Calculated properties

| formula | space group | case | theory | remark | surface formation energy [J/m2] |
|---|---|---|---|---|---|
| RbAgHfTe<sub>3</sub>(010) slab | P2<sub>1</sub>/m, no. 11 | 8.3 Å thick | PW91 | doubtful: it includes the strain energy of another functional's geometry | 0.3 |
| TiMo<sub>2</sub>(001) slab | Fmmm, no. 69 | 13.1 Å thick | DFT (LDA) | doubtful: it includes the strain energy of another functional's geometry | 3.1 |
| CaMgSi(11-20) slab | P-6m2, no. 187 | 4.6 Å thick | vdW-DF-C09 | doubtful: it includes the strain energy of another functional's geometry | 1.0 |
| ordered Zr<sub>0.5</sub>Ti<sub>0.5</sub>N(11-20) slab | R-3m, no. 166 | 9.3 Å thick | PET-OMat-S (machine-learned potential) | - | 2.3 |
| GeSc<sub>2</sub>SeTe<sub>3</sub>(010) slab | Imm2, no. 44 | 14.5 Å thick | PET-OMAD-S (machine-learned potential) | - | 0.3 |
| hexagonal close-packed Re(10-10) slab | - | 11.9 Å thick | EAM (force field) | - | 2.4 |
| Ti<sub>2</sub>HfCN<sub>2</sub>(010) slab | Immm, no. 71 | 6.6 Å thick | DFT-PBEsol | - | 1.6 |
| HfSiO<sub>4</sub>(010) slab | Cmmm, no. 65 | 6.5 Å thick | DFT (LDA) | doubtful: it includes the strain energy of another functional's geometry | 1.4 |
| AuIn<sub>4</sub>(001) slab | Ccce, no. 68 | 6.4 Å thick | DFT-PBEsol | - | 0.7 |
| CaGa<sub>2</sub>As<sub>2</sub>(11-20) slab | R-3m, no. 166 | 8.1 Å thick | DFT-PBE | - | 0.7 |
| lautite (CuAsS) | Pnma | (100) surface, 16.8 Å film | DFT-r2SCAN | doubtful: it includes the strain energy of another functional's geometry | 0.5 |
| ordered AlAs<sub>0.5</sub>Sb<sub>0.5</sub>(11-20) slab | R3m, no. 160 | 12.7 Å thick | DFT-PBEsol | doubtful: it includes the strain energy of another functional's geometry | 0.6 |